SiHF2 on Rh(211)
functional: rev-vdW-DF2
remark: some starts fell apart, so it may be short-lived
smallest bond length between Si of the adsorbate and Rh of the surface: 2.30 Å
length of the longest F-Si bond within the adsorbed species: 1.64 Å
silicon–hydrogen bond length in the adsorbate: 1.49 Å

hydrogen interstitial (H_i) in a-In-Ga-Zn-O with In:Ga:Zn = 2:1:2, 161-atom model no. 6, E_F = E_CBM, chemical potential from ½H2
functional: DFT-HSE06
remark: a learned potential made the glass; not checked against measurements
min. E_f over sites (charge state +1): -1.19 eV
energy of formation at the most favourable site (charge -1, only the hydride included at -1): 0.95 eV
minimum E_form over sites (q = -1, hydroxyl next to 2 trapped electrons): -0.24 eV

tetragonal (P42/nmc) Hf0.5Zr0.5O2 co-doped with La on 6.25% and Sc on 6.25% of the cation sites, with compensating vacancies on 3.12% of the O sites, fully relaxed, single Hf14Zr14La2Sc2O62 SQS
functional: DFT-HSE06
remark: not checked against measurements; the tetragonal cell is distorted, and is tetragonal only on average
tr(ε_∞)/3: 4.50

hydrogenated amorphous silicon carbonitride (a-SiCN:H, 21 at.% H, Si46N32C26H28 cell), one CH4 molecule, bottleneck site of one cell, centred 1.18 Å from the nearest atom of the original gas-free glass, encircled by 10 Si, 4 C and 6 N ring atoms, nearest contact hydrogen to hydrogen at 1.65 Å
functional: rev-vdW-DF2 on r²SCAN+rVV10 geometries
remark: not checked against measurements; the glass is a bond-switching model; for the intact gas, which may also react with the glass
percolation barrier for permeation through the glass, measured from the free gas: 3.05 eV
diffusion barrier (highest point on the lowest-barrier path through the glass, relative to the lowest-energy site): 2.75 eV

polar orthorhombic (Pca21) ZrO2 with Al on 6.25% of the cation sites and compensating vacancies on 1.56% of the O sites, (111) film at +1% biaxial strain, one quasi-random Zr30Al2O63 cell, uniform polarization reversal with oxygen crossing the cation planes, through Pbcm
functional: DFT-r2SCAN
remark: the same calculation in r2SCAN+rVV10 missed its lab check; real films switch at far lower fields
forward intrinsic coercive field (maximum-slope estimate from the switching path): 16.4 MV/cm
intrinsic coercive field from the maximum slope of the switching path, backward: 14.3 MV/cm

baddeleyite-type HfO2, N-F pair (N_O–F_O), charge -1, spin 1/2, on the O site with 4 Hf at a mean 2.20 Å and the O site with 3 Hf at a mean 2.08 Å, about C1 symmetry, nucleus: F with 3 Hf at 2.17 to 2.29 Å, part of the defect, 2.17 Å from the atom with the most spin
functional: r²SCAN on HSE06 geometries
local spin population from Voronoi analysis: 0.009 electrons

isolated neutral In–Re atom pair, lowest-energy electronic solution found, vs. two non-interacting atoms
functional: scalar-relativistic ωB97M-V
remark: not checked against measurements; lacks spin-orbit coupling, which matters here
V(r = 1.1 Å): 180.2 eV
V(r = 1.2 Å): 118.4 eV
V(r = 1.3 Å): 78.52 eV
V(r = 1.4 Å): 52.57 eV
V(r = 1.5 Å): 35.16 eV
V(r = 1.6 Å): 23.40 eV

interstitial H near the a-HfO2/a-InGaZnO4 interface, distance to interface 1 = 0.5 Å, in a-HfO2, CN(O) = 1 at q = +1, CN(In) = 1 and CN(Zn) = 1 at q = -1
functional: HISS
remark: one site in one model; shallow levels aren't counted
stable charge state q for any E_F in the a-InGaZnO4 gap: 1 e

the gas-phase dissociation IrO2 → IrO + O
functional: CCSD(T)//ωB97X-D3(BJ)
remark: not checked against measurements; some of this molecule's thresholds have a large triples correction; includes a large, rough spin-orbit shift; a ground state's spin is unsure
bond dissociation energy at 0 K: 5.73 eV

4H-SiC(0001), with one H on each top Si atom, after adsorbing 24.4 O per nm², removal of one surface atom as SiH(g), 0.98 nm² cell
functional: r²SCAN+rVV10
remark: not checked against measurements; a rebuilt layer, which a real surface needn't reach; an upper bound; on the hexagonally stacked one of this polytype's two terraces
lowest-energy removal cost among the sites examined, any ligands taken off the surface: 11.20 eV

C2H6(ads) → C2H5(ads) + H(ads) on Si-terminated IrSi(011) (axes b < a < c)
functional: harmonic transition-state theory on rev-vdW-DF2
remark: this method missed its lab check on barriers
log10 k_fwd (s⁻¹) at 200 °C: 2.0
log10 k_fwd (s⁻¹) at 300 °C: 3.6
log10 k_fwd (s⁻¹) at 400 °C: 4.7
log₁₀(k_−1/s⁻¹), reverse step, per site with θ = 1 for each reacting adsorbate, T = 300 °C: 0.7
log10 of the reaction probability per gas-surface collision at 300 °C: -8.3

single Ru adatom on one layer of pseudomorphic Ir on Cu(111)
functional: r²SCAN+rVV10
remark: not checked against measurements; a lower route may have been missed; functionals disagree on its spin; the added element's arrangement is assumed
minimum activation energy for surface diffusion by hopping: 0.570 eV

isolated neutral Co–Au atom pair, lowest-energy electronic solution found, vs. two non-interacting atoms
functional: scalar-relativistic r²SCAN
remark: not checked against measurements; r2SCAN's free Co atom has a configuration that isn't the lowest in CCSD(T)
V(r = 1.6 Å): 8.677 eV
V(r = 1.8 Å): 1.549 eV
V(r = 2 Å): -1.356 eV
V(r = 2.2 Å): -2.329 eV

amorphous 2:1:3 indium-gallium-zinc oxide, O atom (bonded to 1 In and 3 Zn; 3.28 Å from the defect) at interstitial H (charge +1; as a hydroxyl; nearest metals Zn at 2.3 Å, In at 2.3 Å, Zn at 2.4 Å, Ga at 2.7 Å and Zn at 3.0 Å)
functional: HSE06 on r²SCAN geometries
remark: such values missed their lab check; a learned potential made the glass
C_Q(¹⁷O): -2.68 MHz

step c-[CH(SiCl)CHCHCHCH](ad) → c-[CH(Si)CHCHCHCH](ad) + Cl(ad) on the Si-terminated (011) facet of PtSi (b < a < c)
functional: harmonic transition-state theory on r²SCAN+rVV10//rev-vdW-DF2
remark: the same calculation in rev-vdW-DF2 missed its lab check on barriers; only an estimate, as no saddle converged
log10 k_fwd (s⁻¹) at 200 °C: 6.6
log10 k_fwd (s⁻¹) at 300 °C: 7.7
log10 k_fwd (s⁻¹) at 400 °C: 8.4
log₁₀(k_−1/s⁻¹), reverse step, per site with θ = 1 for each reacting adsorbate, T = 300 °C: 5.4

the gas-phase dissociative electron attachment e⁻ + Hf(EtCp) → Hf + EtCp⁻
functional: B2GP-PLYP-D3(BJ)//ωB97X-D3(BJ)
remark: not checked against measurements; spin-contaminated; an atom's spin-orbit lowering may be too small
0 K thermochemical limit for the reaction: 2.55 eV

V2N (P-31m, #162), interstitial Al atom (Al_i)
functional: RPBE on r²SCAN geometries
remark: not checked against measurements
solution energy of Al relative to bulk Al: 5.09 eV

2H-MoTe2 (P63/mmc) with Ta on 12.5% of the Mo sites (1.6×10²¹ cm⁻³), bulk layered crystal, periodic array of neutral dopants, at the undoped r2SCAN+rVV10 lattice, no spin-orbit coupling
functional: LAK on r²SCAN+rVV10 geometries
remark: the same calculation in HSE06 missed its lab check
rigid-band m*_opt of the dopant-free host at matched hole concentration: 1.38 m_0
rigid-band unscreened plasma energy of the pristine host at equal hole density: 1.27 eV

amorphous phase of InGaZnO4 (270 K/ps quench), Zn atom (bonded to 4 O; 3.60 Å from the defect) at interstitial H (charge -1; as H on metal; nearest metals Zn at 1.6 Å, Zn at 1.8 Å, In at 2.7 Å, Zn at 3.2 Å and Zn at 3.6 Å)
functional: HSE06 on r²SCAN geometries
remark: such values missed their lab check; a learned potential made the glass; the structure isn't a minimum in HSE06; usually not the lowest form at this charge
C_Q (e²qQ/h) of ⁶⁷Zn: -16.3 MHz

Si vacancy in the terminating Si layer of C40 TaSi2(10-12), bulk-terminated, minimum-surface-energy termination
functional: DFT-PBEsol
remark: the same calculation in r2SCAN missed its lab check on pure metals' adatoms; a lower path may exist; uses lower magnetic states in which it wasn't relaxed; this ideal face wouldn't be stable in equilibrium
activation energy for migration across [010]: 1.56 eV
total activation energy of diffusion (E_form + E_mig), direction perpendicular to [010], stoichiometric crystal at 300 °C: 2.40 eV

HF/Si(100) at a coverage of 0.8 HF per nm², starting from the clean p(2×2) buckled-dimer surface, reaction HF(g) → HF(surface, split or whole), surface unit cell of 1.18 nm²
functional: (RPA+rSE)@PBEsol//r²SCAN+rVV10
remark: r2SCAN+rVV10 missed its lab check on metals
average ΔE of reaction over the coverage range from zero to the present coverage: -3.11 eV

B-doped 4H-SiC (P6₃mc, 1.0×10²¹ cm⁻³, 2.08% of Si sites substituted), periodic neutral impurity centers of 3m symmetry, hexagonal site with a first shell of 4 C, pristine r2SCAN lattice vectors, non-SOC calculation
functional: LAK on r²SCAN geometries
remark: the same calculation in HSE06 missed its lab check; another form is close in energy, and other methods may prefer it
c-axis optical mass m*_opt (undoped host, rigid bands, same hole concentration): 0.988 m_0
optical effective mass in the plane normal to c of the pure host with the Fermi level rigidly shifted to give the same hole density: 1.11 m_0

V_O with added N near the a-Al2O3/a-InGaZn4O7 interface, 5.2 Å into the a-Al2O3 from interface 1
functional: DFT-HSE06
remark: one site in one model; a nearby site is lower; a lower state of another sort isn't counted; includes a wider rearrangement of the stack; a lower structure may be missing; not checked against measurements
reaction energy of passivation with N2 as the atomic reservoir, E_F at midgap of amorphous InGaZn4O7 (negative if exothermic): 2.96 eV
energy of reaction for passivation from NH3 with 3/2 H2 given off, Fermi energy at midgap of amorphous InGaZn4O7 (negative = exothermic): 4.07 eV

Al at the Σ17 (530)[001] symmetrical tilt grain boundary in body-centred cubic Mo, 1 solute atom per 0.87 nm²
functional: DFT-PBEsol
remark: the same calculation in r2SCAN missed its lab check
impurity segregation energy from substitutional solution in bulk molybdenum, energetically most favourable site (negative if bound): -0.11 eV